Simulation summary

RhAgCs2Cl6 in Fm-3m / TASK / electron effective mass m* 0.52 m₀
Rb2SeBr4 in I4/mmm, -1% biaxial strain in the (110) plane / GGA-PBEsol / frequency of the lowest Γ-point optical mode (negative values denote imaginary frequencies) 24.95 cm-1 / relative permittivity ε_r (electronic contribution, averaged over directions) 3.493 / n_avg (long-wavelength limit, mean over directions) 1.869
ZnBeTe2 in P-4m2, [110] axis strained uniaxially by -0.8% / LDA+U / calculated energy band gap 1.6 eV
B2PN in P-4m2 / MACE-MPA-0 (machine-learned potential) (remark: doubtful: it relaxed to a cell whose proportions differ from the given one's by over 8%) / volume per atom 9 Å³ per atom